{"compound": "CaTiN2", "space_group": "Pmmn", "system": "electrons", "method": "HSE06 + spin-orbit coupling", "Seebeck coefficient at 900 K (doping 1e+18 per cm³) [μV/K]": -574, "Seebeck coefficient at 900 K (doping 1e+19 per cm³) [μV/K]": -376, "Seebeck coefficient at 900 K (doping 1e+20 per cm³) [μV/K]": -179}
{"compound": "platinum aluminum chromium oxide (Pt2AlCrO8)", "space_group": "Immm", "method": "r2SCAN", "rms displacement along one axis at 0 K (Pt) [Å]": 0.023, "rms displacement along one axis at 0 K (Al) [Å]": 0.043, "rms displacement along one axis at 0 K (Cr) [Å]": 0.035, "rms displacement along one axis at 0 K (O) [Å]": 0.050}
{"compound": "K2Cu3(SeO3)4", "space_group": "P-1", "method": "r2SCAN and HSE06", "highest polar longitudinal frequency [cm-1]": 886}
{"compound": "ScCr2VO6", "space_group": "R3", "method": "r2SCAN+U", "mean phonon frequency (Sc) [cm-1]": 286, "mean phonon frequency (Cr) [cm-1]": 311, "mean phonon frequency (V) [cm-1]": 285, "mean phonon frequency (O) [cm-1]": 462}